DFT results

With transition-state theory on RPBE with r²SCAN+rVV10's prefactor, we obtain for an isolated Al atom adsorbed at the B-type ledge of Zn(0001) (triangular microfacet geometry) (remark: the same calculation in r2SCAN+rVV10 missed its lab check on barriers; the adatom is metastable, as it's lower once it enters or rearranges the surface; the prefactor is assumed, and may be tenfold off; only a scale, as the barrier is under 3 kT) an interlayer mass-transport rate per path, exchange mechanism, downward, at 25 °C of 7.7e+11 s⁻¹, an interlayer mass-transport rate per path, exchange mechanism, downward, at 100 °C of 1.1e+12 s⁻¹, an interlayer mass-transport rate per path, exchange mechanism, downward, at 250 °C of 1.6e+12 s⁻¹ and an interlayer mass-transport rate per path, exchange mechanism, downward, at 400 °C of 1.9e+12 s⁻¹.
With transition-state theory on PBEsol with r²SCAN+rVV10's prefactor, we obtain for an isolated Mg atom adsorbed at the B-type ledge of Ag(111) (triangular microfacet geometry) (remark: the same calculation in r2SCAN+rVV10 missed its lab check on barriers; the prefactor is assumed, and may be tenfold off) an interlayer mass-transport rate per path, exchange mechanism, downward, at 25 °C of 4.9e+09 s⁻¹, an interlayer mass-transport rate per path, exchange mechanism, downward, at 100 °C of 1.7e+10 s⁻¹ and an interlayer mass-transport rate per path, exchange mechanism, downward, at 250 °C of 6.7e+10 s⁻¹.
With transition-state theory on RPBE with PBEsol's prefactor, we obtain for a single Ag adatom at a B step (with a triangular microfacet) of Zr(0001) (remark: the same calculation in r2SCAN+rVV10 missed its lab check on barriers; the program warned about an electronic state; the slab's magnetism may be an artefact; the prefactor is assumed, and may be tenfold off) an interlayer mass-transport rate per path, exchange mechanism, downward, at 25 °C of 5200 s⁻¹, an interlayer mass-transport rate per path, exchange mechanism, downward, at 100 °C of 250000 s⁻¹, an interlayer mass-transport rate per path, exchange mechanism, downward, at 250 °C of 2.1e+07 s⁻¹ and an interlayer mass-transport rate per path, exchange mechanism, downward, at 400 °C of 2.5e+08 s⁻¹.
With transition-state theory on PBEsol with r²SCAN+rVV10's prefactor, we obtain for a single Pd adatom at a B step (with a triangular microfacet) of Al(111) (remark: the same calculation in r2SCAN+rVV10 missed its lab check on barriers; the adatom is metastable, as it's lower once it enters or rearranges the surface; the prefactor is assumed, and may be tenfold off; only a scale, as the barrier is under 3 kT) an interlayer mass-transport rate per path, exchange mechanism, downward, at 25 °C of 5.7e+11 s⁻¹, an interlayer mass-transport rate per path, exchange mechanism, downward, at 100 °C of 7.2e+11 s⁻¹, an interlayer mass-transport rate per path, exchange mechanism, downward, at 250 °C of 9.4e+11 s⁻¹ and an interlayer mass-transport rate per path, exchange mechanism, downward, at 400 °C of 1.1e+12 s⁻¹.
Calculations on an isolated Mo adatom at a close-packed step edge of Nb(110) with transition-state theory on r²SCAN+rVV10 with PBEsol's prefactor (remark: this method missed its lab check on barriers; the adatom is metastable, as it's lower once it enters or rearranges the surface; the slab's magnetism may be an artefact; the prefactor is assumed, and may be tenfold off) yield an interlayer mass-transport rate per path, exchange mechanism, downward, at 25 °C of 2.2e+09 s⁻¹, an interlayer mass-transport rate per path, exchange mechanism, downward, at 100 °C of 8.3e+09 s⁻¹ and an interlayer mass-transport rate per path, exchange mechanism, downward, at 250 °C of 3.8e+10 s⁻¹.
With transition-state theory on RPBE with PBEsol's prefactor, we obtain for an isolated Ta atom adsorbed at the B-type ledge of Pt(111) (triangular microfacet geometry) (remark: the same calculation in r2SCAN+rVV10 missed its lab check on barriers; the adatom is metastable, as it's lower once it enters or rearranges the surface; the program warned about an electronic state; the prefactor is assumed, and may be tenfold off; only a scale, as the barrier is under 3 kT) an interlayer mass-transport rate per path, exchange mechanism, downward, at 100 °C of 2.2e+11 s⁻¹, an interlayer mass-transport rate per path, exchange mechanism, downward, at 250 °C of 4.7e+11 s⁻¹ and an interlayer mass-transport rate per path, exchange mechanism, downward, at 400 °C of 7.2e+11 s⁻¹.
Calculations on an isolated Cr adatom at a close-packed step edge of Au(100) with transition-state theory on r²SCAN+rVV10 (remark: this method missed its lab check on barriers; the prefactor is assumed, and may be tenfold off) yield an interlayer mass-transport rate per path, exchange mechanism, downward, at 25 °C of 3.3e+06 s⁻¹, an interlayer mass-transport rate per path, exchange mechanism, downward, at 100 °C of 5.5e+07 s⁻¹, an interlayer mass-transport rate per path, exchange mechanism, downward, at 250 °C of 1.4e+09 s⁻¹ and an interlayer mass-transport rate per path, exchange mechanism, downward, at 400 °C of 8.2e+09 s⁻¹.
With transition-state theory on PBEsol, we obtain for a lone Hf adatom at an A-type step edge on the Hf(0001) surface (remark: the same calculation in r2SCAN+rVV10 missed its lab check on barriers; the search for paths was incomplete; the prefactor is assumed, and may be tenfold off) an interlayer mass-transport rate per path, exchange mechanism, downward, at 25 °C of 99 s⁻¹, an interlayer mass-transport rate per path, exchange mechanism, downward, at 100 °C of 10000 s⁻¹, an interlayer mass-transport rate per path, exchange mechanism, downward, at 250 °C of 2e+06 s⁻¹ and an interlayer mass-transport rate per path, exchange mechanism, downward, at 400 °C of 3.7e+07 s⁻¹.
Calculations on a single Pd adatom at a type-A step edge (square microfacet) of Ti(0001) with transition-state theory on RPBE with PBEsol's prefactor (remark: the same calculation in r2SCAN+rVV10 missed its lab check on barriers; the prefactor is assumed, and may be tenfold off) yield an interlayer mass-transport rate per path, exchange mechanism, downward, at 25 °C of 46 s⁻¹, an interlayer mass-transport rate per path, exchange mechanism, downward, at 100 °C of 6500 s⁻¹, an interlayer mass-transport rate per path, exchange mechanism, downward, at 250 °C of 1.8e+06 s⁻¹ and an interlayer mass-transport rate per path, exchange mechanism, downward, at 400 °C of 4.1e+07 s⁻¹.
With transition-state theory on r²SCAN+rVV10 with PBEsol's prefactor, we obtain for an isolated Bi adatom at a close-packed step edge of V(110) (remark: this method missed its lab check on barriers; the search for paths was incomplete; the adatom is metastable, as it's lower once it enters or rearranges the surface; the prefactor is assumed, and may be tenfold off) an interlayer mass-transport rate per path, exchange mechanism, downward, at 25 °C of 4.3e+07 s⁻¹, an interlayer mass-transport rate per path, exchange mechanism, downward, at 100 °C of 3.2e+08 s⁻¹, an interlayer mass-transport rate per path, exchange mechanism, downward, at 250 °C of 3.1e+09 s⁻¹ and an interlayer mass-transport rate per path, exchange mechanism, downward, at 400 °C of 1.1e+10 s⁻¹.